First-principles data

When a Ta atom (in C8H23N4Ta; bonded to 4 N, and to O of the surface) of the adsorbed product of the step O-Ta(NMe2)4* + H → O-Ta(NMe2)3(NMeCH2)* + H2 (earlier: Ta(NMe2)5 binds at O-H and loses NMe2 as HNMe2) on (101) surface of α-cristobalite SiO2 with a single-silanol density of 4.9 nm⁻² (areal coverage of 0.61 per square nanometer) is calculated with HSE06 ΔSCF on r2SCAN+rVV10 geometries (remark: its lab check passed, but had no case like this; its calibration, in a metal, may not carry over; the product may have lower forms; less sure for a transition metal in a compound), the binding energy Eb of the tantalum 4f7/2 level with respect to the vacuum level of the surface without adsorbates (calibrated to one measured line) is 29.58 eV.